compound, symmetry, case, method, remark, result
Ag3Cu2, P4/nmm, "(101) surface, 5.6 Å film", HSE, doubtful: it includes the strain energy of another functional's geometry, surface energy 1.0 J/m2
InAu5, #10, "(110)-oriented surface, 11.4-Å-thick slab", r²SCAN, "doubtful: the cells may differ in a second way, such as a distortion that only some of them made, so their differences needn't come from the stated change", density of states within about 0.2 eV of the Fermi level 0.257 states/eV per atom
Al16Ir7Ti6, #225, "Au replacing Ir (Au_Ir) (site 1 of 2), sublattice concentration 1/7", GGA-PBEsol, -, density of states within about 0.4 eV of the Fermi level 0.422 states/eV per atom
V2Se, #129, -, MS-PBEl, -, density of states within about 0.4 eV of the Fermi level 0.760 states/eV per atom
ZnK3F6, #87, "Sr replacing K (Sr_K) (8-fold site), sublattice concentration 1/9", PET-MAD-S 1.6 (machine-learned potential), -, substitution energy -5.6 eV
GaAlHgTe2Se2, #1, -, SCAN, doubtful: it includes the strain energy of another functional's geometry, formation energy -0.5 eV/atom
Hf2PbBaO6, #38, "Sn replacing Pb (Sn_Pb), sublattice concentration 1/4", HSE, -, calculated widest gap near the Fermi level 4.255 eV; calculated gap between filled and empty levels 4.255 eV
Cd3Mg2S4Te, #160, "(11-20)-oriented surface, 4.2-Å-thick slab", r²SCAN, -, ionization energy 6.2 eV
AlZnAsS, #160, "(11-20)-oriented surface, 7.8-Å-thick slab", HISS, -, calculated smallest direct gap 3.270 eV
pyrite-type GeN2, -, "(001)-oriented surface, 11.7-Å-thick slab", revTPSS, -, electron affinity 3.5 eV
Si4As3NO2, #1, -, HSE, -, formation energy -0.9 eV/atom
InGa3Se4, -, "Si substituting for Ga (site 1 of 3) in a sheet, 8.33% Si", r²SCAN, -, height between the outermost atoms 5.064 Å; mean distance from the doped site to its 4 nearest neighbours 2.433 Å; change in area per atom 0.982 %